Computed values

Task: estimate the r2SCAN, with independent particles result for CrCo3 (P-6m2, #187).
Answer: extinction coefficient κ of the film at a wavelength of 193 nm 1.90, n_film(193 nm) 1.00 and thickness needed to block 193 nm light to OD 3 60 nm

Q: What does r2SCAN+U with the gap of HSE06, with independent particles give for BaV13O18 (P-1, #2)?
A: The extinction coefficient κ of the film at a wavelength of 193 nm is 0.41 and the n_film(193 nm) is 2.31.